Simulation summary

SrGeN2 in I-42d, (110) surface, 6.0 Å film by HSE06 → calculated minimum direct band gap 2.741 eV
tetragonal barium molybdate(VI) by v2-sregTM → calculated minimum direct band gap 4.357 eV [measured: optical gap 4.3 eV (scheelite, powder, solid-state synthesis at 900 C, crystallite size 154 nm, UV-Vis absorption)]
Hf<sub>2</sub>Se<sub>3</sub> in P2<sub>1</sub>/m, (010) surface, 11.0 Å film by HSE06 → calculated minimum direct band gap 0.281 eV
Cs<sub>2</sub>Sb<sub>2</sub>Al<sub>2</sub>O<sub>7</sub> in P-3m1, (10-11) surface, 8.7 Å film by HSE06 → calculated minimum direct band gap 3.079 eV
orthorhombic KCNS, (010) surface, 9.9 Å film by r2SCAN → calculated minimum direct band gap 4.760 eV
Ba<sub>2</sub>SrSeO<sub>6</sub> in Fm-3m, (110) surface, 8.8 Å film by HSE06 → calculated minimum direct band gap 2.993 eV
lead disulfide in Pa-3, (110) surface, 9.7 Å film by HSE06 → calculated minimum direct band gap 2.065 eV
LaHBr<sub>2</sub> in P6<sub>3</sub>/mmc by HSEsol → calculated minimum direct band gap 4.882 eV
Pb<sub>3</sub>S<sub>2</sub>Se in Immm, (100) surface, 4.2 Å film by LDA → calculated minimum direct band gap 1.756 eV
Tl<sub>2</sub>ZnSnSe<sub>4</sub> in I-42m, (100) surface, 8.0 Å film by HSE06 → calculated minimum direct band gap 1.700 eV
In<sub>2</sub>Ga<sub>3</sub>As<sub>2</sub>Sb<sub>3</sub> in Imm2, (100) surface, 6.5 Å film by HSE06 → calculated minimum direct band gap 0.708 eV
TeSO<sub>4</sub> in Ima2 by r2SCAN → calculated minimum direct band gap 3.818 eV